We ran r²SCAN on LiCa2InO4 (#10) and found that its formation energy from the elements is -2.5 eV/atom.